Calculated properties

| Crystal | Space group | Functional | Remark | Result |
|---|---|---|---|---|
| YIrP2 | I-4m2 | r2SCAN | - | volume 18.1 Å³ per atom |
| Sc₂MnRu₂Sn | P3̄m1 | r2SCAN | without LO-TO splitting | highest zone-center phonon frequency 264 cm⁻¹ |
| CuPdAg₄ | Pmmm | PBEsol | - | lowest optical phonon at the zone centre (negative if imaginary) 56.35 cm⁻¹ |
| nickel monogermanide (NiGe) | P6/mmm | AM05 | - | density of states within about 0.2 eV of the Fermi level 0.642 states/eV per atom |